Calculated properties

* full-Heusler AlFe₂V, uniaxially strained by -3% along [001]: DFT-LDA atomic volume 10.8 Å^3/atom